Simulation summary

r²SCAN ΔSCF on r²SCAN+rVV10 geometries run on (1̄11)-oriented monoclinic HfO₂ after surface hydroxylation (2.3 × 10¹⁴ terminal and 2.3 × 10¹⁴ bridging OH groups/cm²), surface Hf atom (bonded to 6 O, and to N of the adsorbate; 1.4 Å below the adsorbate-free surface's top heavy atom; one of 2 alike) beside reacted W(NtBu)2(NMe2)2 (turned into C12H31N4OW (with OH from the slab, on Hf and O)), coverage 0.57 per nm² (remark: its lab check passed, but had no case like this; its calibration, in a metal, may not carry over; other products may be lower; less sure for a transition metal in a compound) finished: BE(Hf 4f7/2) relative to E_vac of the surface prior to adsorption (single-line experimental calibration) = 21.37 eV